Calculated properties

Compound	Space group	Case	Method	Result
tetragonal Pt$_6$IrCo	No. 139	193Ir Mössbauer effect	r²SCAN	quadrupole splitting (Ir) -0.94 mm/s; field gradient Vzz (Ir) -6.08 ×10²¹ V/m²; field gradient's asymmetry (Ir) 0.00
hexagonal Ir$_3$TiB$_4$	No. 176	-	r²SCAN	field gradient Vzz (Ir) 11.1 ×10²¹ V/m²; field gradient's asymmetry (Ir) 0.97